With TASK on r2SCAN geometries, we obtain for Mn-doped β-Ga2O3 (C2/m, 4.17% of Ga sites substituted, 1.6×10²¹ cm⁻³) (periodic neutral impurity centers of C1h symmetry, 6 O in the first coordination shell, pristine r2SCAN lattice vectors, non-SOC calculation) (remark: not checked against measurements; another form is close in energy, and other methods may prefer it) a Mn-projected weight of the conduction-band edge of 0.6 % and a minority-minus-majority spin splitting of the conduction band minimum (CBM) of 0.029 eV.